First-principles data

MAX-phase V₂GaC (0001)/cubic Ge (111); r²SCAN+rVV10 (remark: this method failed a lab check: work of separation); work of separation: 3.11 J/m²
3C-SiC (001) contacted by HfRh; r²SCAN; interface energy: 0.75 J/m²
Ag(111) on ZnGa2O4(001) (spinel structure); r²SCAN+rVV10 with HSE06 band edges; electron barrier: 1.20 eV
WSi2N4 on Mo0.5W0.5Se2; HSE06 with r²SCAN's spin-orbit shift; calculated lower sheet's gap: 1.759 eV; calculated upper sheet's gap: 2.730 eV